- ordered MoGe0.25Si1.75 (Pmm2): SevenNet-l3i5 (machine-learned potential) E_f -0.45 eV per atom
- Sn3N4 (R-3m): DFT (LDA) E_f 0.04 eV per atom
- Rb2Te5 (C2/m): DFT (LDA) E_f -0.54 eV per atom
- Ga2C (P63/mmc): r2SCAN+SOC E_f 0.41 eV per atom
- Bi2LaNaO6 (R3): SevenNet-0 (machine-learned potential) E_f -1.75 eV per atom
- YLaK2Te4 (P2/m): DFT (LDA) E_f -1.44 eV per atom
- SnCs2Cl5I (I4mm): r2SCAN+D3(BJ) E_f -1.76 eV per atom
- PbCd3SeTe3 (R3m): DFT-r2SCAN E_f -0.51 eV per atom
- Pb2TeSe4S2 (C2): DFT-HSE06 (remark: doubtful: it includes the strain energy of another functional's geometry) E_f -0.01 eV per atom
- Zn3S2Te (I-4m2): DFT-r2SCAN E_f -0.79 eV per atom
- Ga7P2As3Sb2 (R3m): DFT-PBEsol E_f -0.24 eV per atom
- Zn7S6Te (Imm2): PBEsol+D3(BJ) (remark: doubtful: it includes the strain energy of another functional's geometry) E_f -0.78 eV per atom
- SnGeBi2Te5 (R3m): rVV10 E_f -0.19 eV per atom
- Al2InZr (P4/mmm): DFT-PBEsol E_f -0.35 eV per atom
- Ni4MoNbSi6 (Pm): DFT (LDA) E_f -0.39 eV per atom
- Ga2In3Sb3Te3 (Pmm2): DFT-PBEsol E_f -0.15 eV per atom